Compound	Symmetry	Case	Functional	Remark	Surface formation energy [J m⁻²]
Ca4Ag2Ga	R-3m	(0001) surface, 8.3 Å film	HISS	doubtful: it includes the strain energy of another functional's geometry	0.4
Ta3Ru2Al	No. 123	(110) surface, t_film = 6.3 Å	LDA	doubtful: it includes the strain energy of another functional's geometry	2.4
RuCo4Ni3	No. 25	(110) surface, t_film = 8.1 Å	HSE06	doubtful: it includes the strain energy of another functional's geometry	1.7
YAuSi	No. 62	(001) surface, t_film = 15.4 Å	mBEEF	doubtful: it includes the strain energy of another functional's geometry	1.6
MgZrPdCu	No. 216	(110) surface, t_film = 6.8 Å	optB88-vdW	doubtful: it includes the strain energy of another functional's geometry	1.5
Ti2ZnAl3	No. 65	(100) surface, t_film = 7.7 Å	HSE06	doubtful: it includes the strain energy of another functional's geometry	2.0
Li2TlAsS4	I-42m	(100) surface, 9.9 Å film	rev-vdW-DF2	doubtful: it includes the strain energy of another functional's geometry	0.4
Sc2Zn2Al	P4/mbm	(100) surface, 13.4 Å film	SG4	doubtful: it includes the strain energy of another functional's geometry	1.6
Rb2VSe5	No. 5	(001) surface, t_film = 14.8 Å	GAM	not the ground state; doubtful: it includes the strain energy of another functional's geometry	0.1
InGa3N2As2	No. 8	(010) surface, t_film = 9.0 Å	HSE03	doubtful: it includes the strain energy of another functional's geometry	-0.3
W2CoNi	No. 12	(010) surface, t_film = 4.2 Å	MACE-MPA-0 (machine-learned potential)	-	2.5
SrPdCuGe2	No. 119	(100) surface, t_film = 8.6 Å	LDA	doubtful: it includes the strain energy of another functional's geometry	1.2
BiSb3Te6	No. 44	(010) surface, t_film = 12.6 Å	PBEsol	doubtful: the cells may differ in a second way, such as a distortion that only some of them made, so their differences needn't come from the stated change	0.1
Au4Al	No. 87	(110) surface, t_film = 10.2 Å	SCAN+rVV10	doubtful: it includes the strain energy of another functional's geometry	0.9
Pd2Au3Sn2	No. 12	(110) surface, t_film = 9.8 Å	PBEsol	-	0.9
CaLa4Zn5	No. 123	(110) surface, t_film = 7.8 Å	r²SCAN	-	0.8
V2Se3	No. 11	(010) surface, t_film = 6.5 Å	PET-OMat-S (machine-learned potential)	-	0.6
Ni6BSn2	No. 225	(111) surface, t_film = 17.4 Å	vdW-DF3-opt1	doubtful: it includes the strain energy of another functional's geometry	1.5
Ti2NbRu6Al3	No. 164	(10-10) surface, t_film = 7.4 Å	HSE06	doubtful: it includes the strain energy of another functional's geometry	3.0
Ba2MnB2O6	C2/m	(100) surface, 12.5 Å film	PBEsol	not the ground state	0.7
Ni2AgCu5	No. 25	(110) surface, t_film = 8.3 Å	EAM (force field)	-	1.4
Ni3InBi	No. 187	(11-20) surface, t_film = 8.5 Å	r²SCAN	-	0.9
CoPdNi2	No. 123	(110) surface, t_film = 9.1 Å	PBEsol+SOC	doubtful: it includes the strain energy of another functional's geometry	2.3
ZrNb3Al2C2	No. 156	(11-20) surface, t_film = 7.8 Å	optB88-vdW	doubtful: it includes the strain energy of another functional's geometry	2.6
Li2RaSnSe4	No. 121	(100) surface, t_film = 3.6 Å	PET-MAD-S 1.6 (machine-learned potential)	-	0.4
SrNi4In2	I4/mcm	(101) surface, 8.3 Å film	r2SCAN+rVV10	doubtful: it includes the strain energy of another functional's geometry	1.4
TaNi2Al3	No. 123	(110) surface, t_film = 8.1 Å	WC	doubtful: it includes the strain energy of another functional's geometry	2.1
Na5H4F	No. 12	(110) surface, t_film = 9.5 Å	r²SCAN	-	0.7
RbO4I	No. 88	(001) surface, t_film = 9.7 Å	SCAN	doubtful: it includes the strain energy of another functional's geometry	0.2
MgHf4InN2	No. 187	(11-20) surface, t_film = 4.8 Å	HSE06	doubtful: it includes the strain energy of another functional's geometry	1.8
PtGeTe	No. 198	(001) surface, t_film = 6.3 Å	r²SCAN	-	0.7
MgZnSe2	No. 26	(010) surface, t_film = 7.1 Å	r²SCAN	-	0.5